Crystal	Symmetry	Case	Method	Result	experimental value
rhombohedral ZnS	R3m, rhombohedral	on the lattice of ZnSe	DSH	calculated E_g 3.22 eV	unstrained ZnS (β, zincblende, F-43m): band gap 3.84 eV
tetragonal MgAg₂SiTe₄	I4̄2m, tetragonal	-1% biaxial strain in the (100) plane	DFT (r2SCAN)	volume 31.1 Å³/atom	-